BiHf3Mg8N2 in P-3m1 / GGA-PBEsol / theoretical density: 5.80 g/cm^3 / Fermi-level density of states: 0.50 per eV per atom
Ni37O40Os2 in P1 / r2SCAN+U / theoretical density: 7.19 g/cm^3 / formation energy with respect to competing phases: 68 meV per atom
I-Cu2WS4 in I-42m / r2SCAN+rVV10 / theoretical density: 4.96 g/cm^3 / formation energy with respect to competing phases: 39 meV per atom / atomization energy per atom: 4.64 eV atom⁻¹
Zr2SiAsSeS in P-4m2 / DFT-LDA / theoretical density: 6.31 g/cm^3 / formation energy with respect to competing phases: 46 meV per atom / Fermi-level density of states: 0.25 per eV per atom
CuPRb2 in Cmcm / r2SCAN+rVV10 / theoretical density: 3.88 g/cm^3 / formation energy with respect to competing phases: -29 meV per atom / atomization energy per atom: 2.73 eV atom⁻¹
Cu7O32PbW8 in C2 / r2SCAN+U / theoretical density: 8.02 g/cm^3 / formation energy with respect to competing phases: 35 meV per atom
CuBe2P2N5 in Cmc21 / r²SCAN / theoretical density: 4.16 g/cm^3 / formation energy with respect to competing phases: 112 meV per atom / atomization energy per atom: 4.97 eV atom⁻¹
Au2Ti4N3 in P-3m1 / r²SCAN / theoretical density: 9.59 g/cm^3 / atomization energy per atom: 5.85 eV atom⁻¹ / Fermi-level density of states: 0.26 per eV per atom